cubic In2La5Rh3 (I2_13, No. 199) by DFT-r2SCAN => Fermi-level density of states 1.06 per eV per atom